First-principles data

stepped Al(100) surface with a single Au adatom at a close-packed step | transition-state theory on r²SCAN+rVV10 (remark: this method missed its lab check on barriers; the prefactor is assumed, and may be tenfold off) | Γex per path for step descent at 25 °C: 180 s⁻¹ | Γex per path for step descent at 100 °C: 20000 s⁻¹ | Γex per path for step descent at 250 °C: 4.3e+06 s⁻¹ | Γex per path for step descent at 400 °C: 8.4e+07 s⁻¹
stepped Ni(100) surface with a single Ag adatom at a close-packed step | transition-state theory on r²SCAN+rVV10 with RPBE's prefactor (remark: this method missed its lab check on barriers; the prefactor is assumed, and may be tenfold off) | Γex per path for step descent at 25 °C: 1.1e-07 s⁻¹ | Γex per path for step descent at 100 °C: 0.00082 s⁻¹ | Γex per path for step descent at 250 °C: 21 s⁻¹ | Γex per path for step descent at 400 °C: 5800 s⁻¹